DFT results

| Compound | Symmetry | System | Method | Remark | Ionization energy [eV] |
|---|---|---|---|---|---|
| KPrTe2 | R-3m | (11-20) surface, 4.6 Å film | HSE06+SOC | doubtful: this k-mesh is coarse for a metal | 5.34 |
| YCr2O6 | P-31m | (11-20) surface, 9.8 Å film | r²SCAN | - | 5.80 |
| mercury zinc sulfide HgZnS₂ | Pna2₁ | (010) face, 4.0 Å thick | EV93 | - | 5.64 |
| BeTl2SiTe4 | - | (100) film, about 8 Å thick (on the ordered crystal's own axes) | r²SCAN | - | 5.51 |
| Rb₂HfCl₆ (rubidium hexachlorohafnate) | - | (10-11) film, roughly 12 Å in thickness, a {111} face of the cubic parent, outermost rubidium substituted with potassium | r²SCAN | doubtful: the cells may differ in a second way, such as a distortion that only some of them made, so their differences needn't come from the stated change | 7.61 |
| cadmium tin selenide CdSn₃Se₄ | P4/mmm | (110) face, 5.9 Å thick | GGA-PBEsol | - | 4.10 |
| magnesium chromium fluoride MgCrF₆ | P312 | (112̄0) face, 12.0 Å thick | r²SCAN | - | 8.77 |
| lead tin telluride PbSn₂Te₃ | Immm | (100) face, 4.5 Å thick | HSE | - | 4.78 |
| In₂TeMoO₈(010) surface | Cmmm | 6.9 Å thick | r2SCAN+D3(BJ)-ATM | - | 5.76 |
| YNbIr2Sb2 | Pmn21 | (010) surface, 9.0 Å film | r²SCAN | - | 3.44 |
| cesium magnesium bromide Cs₂MgBr₄ | I4/mmm | (100) face, 8.0 Å thick | HSE | - | 6.04 |
| SnTeS₄ | - | neutral Sn monovacancy (VSn) in a sheet, supercell size: 36 atoms | rev-vdW-DF2 | - | 6.31 |